Simulation summary

Q: What does ωB97X-D3(BJ) give for the gas-phase protolysis Ru(CH3)Cp(CO)2 + HCl → Ru(CH3)Cl(CO)2 + CpH?
A: The first reactant's reacting Ru–C bond length is 2.25 Å, the Mayer bond index for the Ru-C bond that reacts in the first reactant is 1.84, the Ru Hirshfeld charge (first reactant) is 0.33 e, the r(H-Cl) for the reacting bond of reactant 2 is 1.28 Å and the H-Cl Mayer BO (reacting bond, reactant 2) is 0.99.

Task: estimate the PBE0-D3(BJ) result for gaseous Ru(C5Me5)2.
Answer: distance from the central Ru to the ligand C atom 2.169 Å

Task: estimate the ωB97X-D3(BJ) result for the gas-phase reaction Ru(C2H5)Cp(CO)2 + Si(OH)3(Si(OH)3) → Ru(Si(OH)3)Cp(CO)2 + Si(OH)3(CH2CH3) (second reactant: a molecular model of an oxygen vacancy, which is an Si-Si bond; surface modeled: silica).
Answer: first reactant's reacting Ru–C bond length 2.13 Å, Mayer bond index for the Ru-C bond that reacts in the first reactant 0.91, Ru Hirshfeld charge (first reactant) 0.33 e, reactive silicon–silicon bond length in the second reactant 2.32 Å, bond order (Mayer) of the second reactant's Si-Si bond involved in the reaction 0.88 and Hirshfeld charge of the reacting Si atom in the second reactant 0.42 e

Q: What does ωB97X-V give for the transition state of the gas-phase ligand exchange Ru(C2H5)Cp(CO)2 + Al(CH3)3 → Ru(C2H5)(CH3)(CO)2 + Al(CH3)2Cp (singlet path, step 1 of 2)?
A: The Ru–C distance (bond broken in the reaction) is 2.32 Å, the Mayer bond order for the ruthenium–carbon bond that undergoes cleavage in the reaction is 1.08, the Al–C distance (bond broken in the reaction) is 2.00 Å, the Mayer bond order for the aluminum–carbon bond that undergoes cleavage in the reaction is 0.93, the r(Ru–C) for the bond made in the reaction is 2.79 Å and the MBO(Ru–C) for the bond formed during the reaction is 0.16.